Calculated properties

We ran DFT (r2SCAN) on tetragonal ordered Zr2Si0.5Ge0.5 [I422, #97] and found that its density of electronic states g(E) within roughly 0.4 eV on either side of the Fermi level is 0.493 states/eV per atom, its highest Gamma-point phonon wavenumber of the calculated cell is 321.3 cm-1 and its formation energy referenced to the I4/mcm phases of Zr2Si and Zr2Ge is 3.097 meV per atom.
We ran PET-OMAD-S (machine-learned potential) on chalcopyrite BeSiAs2 and found that its bulk modulus B0 is 76 GPa.